r²SCAN gives tetragonal Cu6 S8 Sn1 W1 (P-4m2) a K_0 of 82 GPa.
r²SCAN gives the (120) surface of PrWN3 (Pnma) (remark: 4f levels left out) an ionization energy of 5.73 eV.
r²SCAN predicts that monoclinic O6 Si2 Sn1 (C2) has a K_0 of 33 GPa.
r2SCAN+rVV10 predicts that Sn4Se3S5 (R3m) has a formation energy of -0.48 eV/atom.
r2SCAN+rVV10 gives triclinic I1 In16 Mn1 Sb31 Sn8 Zn7 (P1) (remark: the magnetic order is undecided) a largest atom-resolved magnetic moment of 4.30 μB, a saturation magnetisation μ_0M_s of 0.00 T and an E(lowest non-FM order) − E(FM) of -1 meV per magnetic atom.
r2SCAN+rVV10 predicts that the (010) face of orthorhombic Ga1 Li1 O2 (Pmc2_1) has an E_vac − E_VBM (semilocal DFT) of 6.46 eV and an electron affinity at the semilocal level of 2.68 eV.
r²SCAN gives TlHf2S4 (P2/c) a magnetic moment per atom of 0.00 Bohr magnetons per atom.
r²SCAN gives monoclinic Ge16 Hf15 Pt1 (Cm) a calculated band gap of 0.00 eV.
r²SCAN gives the (103) surface of La2ZnO4 (I4/mmm) a specific surface energy of 0.76 J/m².
HSE predicts that rock-salt CaSe (Fm-3m) has a calculated band gap of 3.00 eV. In experiments on CaSe (Fm-3m), the band gap is 3.85 eV (NaCl type, single crystal, 2 K, indirect, X conduction band to Γ valence band).
r2SCAN+rVV10 predicts that orthorhombic Hf1 O4 Sn1 (P2_12_12) has a magnetic moment per atom of 0.00 Bohr magnetons per atom.
r2SCAN with the RPA's correction predicts that a neutral oxygen vacancy defect in rutile-type IrO2 has a V_O formation energy (RPA-corrected) of 3.56 eV.